Calculated properties

## Mg at the (10-12)[1-210] symmetric tilt grain boundary in hcp Ru, one solute atom per 0.69 nm²
DFT (PBEsol) results
remark: the same calculation in r2SCAN missed its lab check
segregation energy from a substitutional site in bulk Ru (negative if bound) (most stable site): -0.62 eV